r2SCAN run on Zr3NiO [Cmcm] finished: quadrupole coupling size (O) = 0.651 MHz, highest NQR line (O) = 0.193 MHz
r2SCAN+U run on Sr2HoCu2GaO7 [Ima2] finished: quadrupole coupling size (Cu) = 49.9 MHz, highest NQR line (Cu) = 24.9 MHz, field gradient Vzz (Ga) = -9.32 ×10²¹ V/m², field gradient's asymmetry (Ga) = 0.21, quadrupole coupling size (Ga) = 38.5 MHz, highest NQR line (Ga) = 19.4 MHz
r2SCAN run on NbNiGe [Pnma] finished: quadrupole coupling size (Ni) = 8.12 MHz, highest NQR line (Ni) = 4.10 MHz, field gradient Vzz (Ge) = 4.48 ×10²¹ V/m², field gradient's asymmetry (Ge) = 0.03, quadrupole coupling size (Ge) = 21.2 MHz, highest NQR line (Ge) = 3.54 MHz
r2SCAN run on Li3PdSc3O8 [R-3m] finished: quadrupole coupling size (Sc) = 17.5 MHz, highest NQR line (Sc) = 3.70 MHz
r2SCAN run on Sr2HfO4 [Pbam] finished: quadrupole coupling size (Hf) = 2565 MHz, highest NQR line (Hf) = 498 MHz
r2SCAN run on ZrMnFe [Imma] finished: quadrupole coupling size (Mn) = 28.6 MHz, highest NQR line (Mn) = 8.59 MHz, field gradient Vzz (Fe) = -4.05 ×10²¹ V/m², field gradient's asymmetry (Fe) = 0.13
r2SCAN run on Y2TiZnAs2O2 [P-4m2] finished: quadrupole coupling size (As) = 94.3 MHz, highest NQR line (As) = 50.9 MHz
r2SCAN run on Ba3Ir4Ge4 [I-43m] finished: quadrupole coupling size (Ge) = 41.1 MHz, highest NQR line (Ge) = 6.85 MHz
r2SCAN run on BaCaZnO3 [Cmcm] finished: quadrupole coupling size (Ca) = 1.72 MHz, highest NQR line (Ca) = 0.355 MHz, field gradient Vzz (Zn) = -5.32 ×10²¹ V/m², field gradient's asymmetry (Zn) = 0.13, quadrupole coupling size (Zn) = 15.7 MHz, highest NQR line (Zn) = 4.69 MHz
r2SCAN run on SrBiCuS3 [Pnma] finished: quadrupole coupling size (Bi) = 285 MHz, highest NQR line (Bi) = 47.4 MHz, field gradient Vzz (Cu) = 3.88 ×10²¹ V/m², field gradient's asymmetry (Cu) = 0.18, quadrupole coupling size (Cu) = 20.6 MHz, highest NQR line (Cu) = 10.4 MHz
r2SCAN run on LaNi2Ga [Pmma] finished: quadrupole coupling size (Ga) = 19.4 MHz, highest NQR line (Ga) = 9.96 MHz
r2SCAN run on MgPd2Al2 [P4/mbm] finished: quadrupole coupling size (Pd) = 133 MHz, highest NQR line (Pd) = 39.8 MHz, field gradient Vzz (Al) = -1.31 ×10²¹ V/m², field gradient's asymmetry (Al) = 0.51, quadrupole coupling size (Al) = 4.64 MHz, highest NQR line (Al) = 1.33 MHz